Computed values

monoclinic Sr2PuCl8 (space group C2/m) / r2SCAN+U / first-neighbor distance r(Pu–Cl) 2.55 Å / first-neighbor distance r(Sr–Cl) 2.86 Å
cubic TiVFe4 (space group F-43m) / r2SCAN / Ti local moment -0.97 Bohr magnetons / V local moment -2.16 Bohr magnetons / Fe local moment 2.42 Bohr magnetons
AgHg3SbO6 (space group R-3c) / r2SCAN shifted to the HSE06 gap / calculated absorption edge offset above E_g 1.03 eV / threshold energy for direct absorption of 10 per micrometer 3.66 eV / coefficient of direct absorption for 589 nm light 0.00 per μm / ideal solar cell efficiency for a 0.5 μm thick absorber with direct absorption only 5.8 %
CsCd4As3 (space group R-3m) / HSE06 / calculated minimum vertical gap between the valence and conduction bands 0.08 eV / calculated band-gap energy (incl. SOC) 0.00 eV
orthorhombic Ag2ZnGa3 (space group Pmm2) / r2SCAN / perceptual lightness L* 93 / CIELAB a* 0.00 / CIELAB b* (+ yellow, − blue) 1 / CIELAB chroma C* 1
tetragonal SrLa3Zn4 (space group P4/mmm) / r2SCAN / interband part of Im ε(ω) at a photon energy of 0.5 eV 66 / interband part of Im ε(ω) at a photon energy of 0.75 eV 38 / interband part of Im ε(ω) at a photon energy of 1 eV 30 / interband part of Im ε(ω) at a photon energy of 1.25 eV 27 / interband part of Im ε(ω) at a photon energy of 1.5 eV 23 / interband part of Im ε(ω) at a photon energy of 2 eV 19
Nd4Cu2O7 (space group C2/m) / r2SCAN / m_e* along b 0.33 m_e / conduction-band effective mass along c 0.51 m_e / conduction-band effective mass along the bc-plane normal 0.74 m_e
Y8IrAu2 (space group C2/m) / r2SCAN / mean atomic volume 26.7 Å^3/atom
orthorhombic PNF2 (space group Cmc21) / r2SCAN + SOC / E_g (r2SCAN+SOC) 6.62 eV
monoclinic NaAgNpS3 (space group P21/m) / r2SCAN / first-neighbor distance r(Ag–S) 2.50 Å / first-neighbor distance r(Np–S) 2.62 Å / first-neighbor distance r(Na–S) 2.80 Å
Zr2Ni4ZnAl (space group P-3m1) / r2SCAN / density of states at the Fermi level 0.71 per eV per atom
tetragonal RbAgC2 (space group P4/mmm) / r2SCAN / electron density-of-states effective mass 3.6 m_e / conduction-band effective DOS at 300 K 1.7e+20 cm⁻³ / energy distance from the lowest conduction band to the next 0.00 eV / effective hole mass 1.2 m_e / density of states effective mass of holes 2.8 m_e / hole effective density of states (Nv) at 300 K 1.2e+20 cm⁻³